Formula	Symmetry	System	Theory	Remark	Result
TaO2H	P4/mmm, tetragonal	fixed TaO2F cell	DFT (PBE)	-	mean distance to the nearest neighbour 1.971 Å; mean distance from the H site to its 2 nearest neighbours 2.054 Å
MgZn5O6	P3m1	+1.6% biaxial strain in the (10-10) plane	DFT (PBE)	doubtful: the differences between the cells may be largely numerical noise or rounding	mean electron effective mass 0.17 m_e